Computed values

With r2SCAN, we obtain for monoclinic strontium calcium palladium oxide (SrCaPdO₃) (C2/m) a distance to the next valence band of 0.07 eV. Calculations on CoFeTi4S8 (P-1) with r2SCAN yield a volume of 16.7 Å³/atom.